Simulation summary

* Bi$_{2}$Sb$_{2}$SeTe$_{5}$ (Pm), sheet, 2-layer-thick film: PBE+D3(BJ) mean distance to the nearest neighbour 2.966 Å, height between the outermost atoms 17.54 Å, mean spacing of the layers 10.01 Å
* Ga$_{3}$AlO$_{6}$ (R3), neutral missing gallium atom (VGa) (site 3 of 3), cell size N$_{atoms}$ = 40: DFT-PBEsol net spin moment of the cell 3 μB, largest spin moment on one atom 0.373 μB
* Sc$_{5}$InO$_{9}$ (Cm): DFT-PBE (remark: doubtful: it includes the strain energy of another functional's geometry) energy of mixing from In2O3 and Sc2O3 in the C2/m structure 18.50 meV/atom
* NaS$_{2}$ (I-42d), selenium on the sulfur site (SeS) (4-fold site), 1 out of 16: SevenNet-0 (machine-learned potential) substitution energy 0.05 eV
* CoNiSi$_{2}$ (Pmc2$_{1}$): DFT-PBE density of states within about 0.2 eV of the Fermi level 0.339 states/eV per atom
* In$_{3}$GaSe$_{2}$S$_{2}$ (P3m1), neutral missing indium atom (VIn) (next to 1 In and 3 Se), 32-atom supercell, referenced to the pure elements: DFT (LDA) (remark: doubtful: it includes the strain energy of another functional's geometry) defect formation energy 2.89 eV
* PtPdSi (I-4m2), (100) surface, 12.1 Å film: DFT (r2SCAN) mean distance to the nearest neighbour 2.422 Å, distance between the film's outermost nuclei 10.09 Å, shortest distance between two atoms 2.394 Å
* HfSTe, sheet: hybrid DFT (HSE06) (remark: doubtful) electron affinity 4.49 eV
* TiAl (P-6m2): PET-OMAD-S (machine-learned potential) volume 16.0 Å³ per atom
* MgCdZn$_{6}$O$_{8}$ (Cm), fluorine on the oxygen site (FO) (site 2 of 6), 1 out of 16: DFT-PBEsol substitution energy -0.09 eV
* ZrWSi (Ima2), (010) face, film thickness 9.4 Å: DFT-PBEsol work function 3.48 eV
* PdNiSi$_{2}$ (P2$_{1}$), (100) face, film thickness 13.5 Å: DFT (LDA) work function 5.01 eV